Within MACE-MPA-0 (machine-learned potential), TiNbAu (P4/nmm) (+2.4% uniaxial strain along [100]) is found to have a lowest optical phonon at the zone centre (negative if imaginary) of 75.38 cm⁻¹.